Calculated properties

compound, symmetry, system, method, remark, result
HfZrO4, P-1, "interstitial Co, an ordered alloy", G₀W₀@r2SCAN + r2SCAN relaxation energies, a lower state may be missing; less sure for a partly filled d or f shell; the host's gap may be too narrow; not converged with the cell's size; not checked against measurements, transition level above valence band (0/-1) 4.53 eV
α-quartz SiO2, -, "H-P pair (H_i–P_Si), μ_tot(q = 0) = 0 μB, μ_tot(q = -1) = 1 μB", DD-r2SCAN, one charge is never the lowest (negative U), transition level above valence band (0/-1) 9.18 eV; transition level below conduction band (0/-1) 1.40 eV
an adatom of O on free-standing monolayer 1T-ZrS2, -, -, dielectric-dependent range-separated hybrid r2SCAN, the same atoms are lower as another defect; one charge is never the lowest in HSE06 (negative U); such values missed their lab check, transition level above valence band (0/-1) 2.51 eV; transition level below conduction band (0/-1) 0.34 eV; transition level relative to the vacuum level (0/-1) -4.99 eV; transition level above valence band (-1/-2) 2.29 eV; transition level below conduction band (-1/-2) 0.57 eV; transition level relative to the vacuum level (-1/-2) -5.22 eV
beta-Si3N4, -, "H-Ti pair (H_i–Ti_Si), ground-state structure at each charge state q", r2SCAN, not checked against measurements, transition level above valence band (0/-1) 2.09 eV; pressure coefficient of the transition level's height above the valence band (0/-1) -3 meV/GPa; pressure coefficient of the transition level's depth below the conduction band (0/-1) 17 meV/GPa
cubic diamond (C), -, "vacancy-B pair (V_C–B_C), μ_tot(q = -1) = 2 μB, μ_tot(q = -2) = 1 μB", r2SCAN, the pair isn't bound at some charges; this method missed its lab check, transition level above valence band (-1/-2) 3.77 eV; transition level below conduction band (-1/-2) 0.59 eV
ordered InAs0.25P0.75, P-43m, "substitutional Te impurity at the P site, ordered alloy", r2SCAN+rVV10 with HSE06 band edges + a hydrogenic model with r2SCAN's band mass, this method missed its lab check, transition level above valence band (+1/0) 1.14 eV; transition level below conduction band (+1/0) 0.01 eV
isolated Ni atom dissolved interstitially in a-C:H (H atomic fraction 36%), -, average of the lowest-energy sites of the cells, PBEsol on r2SCAN geometries, not checked against measurements; the glass is a bond-switching model; charge or spin leaves the guest in some cells; an electronic state is unsure; inside a band, transition level above valence band (+2/+1) -1.31 eV
α-Al2O3, -, "substitutional N impurity at the O site, μ_tot(q = +1) = 0 μB, μ_tot(q = 0) = 1 μB", r2SCAN, the spin is unsure; this method missed its lab check, transition level above valence band (+1/0) 0.31 eV; transition level below conduction band (+1/0) 6.84 eV